DFT results

- CrGeTe3 (R-3): HSE06 computed direct gap E$_{g}$^dir 1.34 eV, computed band gap including spin-orbit coupling 0.60 eV [measured: band gap 0.6 eV (indirect, approximate)]
- monoclinic Y$_{6}$AuS$_{5}$ (C2/m): r2SCAN E$_{f}$ -2.0 eV/atom
- orthorhombic vanadium metal (Fddd): r2SCAN CIE 1976 lightness 81, CIELAB a* 1, yellowness (b*) 0.00, C*$_{ab}$ 1
- hexagonal YAuSb (P6$_{3}$/mmc): r2SCAN stiffness coefficient c$_{11}$ 140 GPa, stiffness coefficient c$_{12}$ 89.2 GPa, stiffness coefficient c$_{13}$ 48.1 GPa, stiffness coefficient c$_{33}$ 95.0 GPa, stiffness coefficient c$_{44}$ 47.1 GPa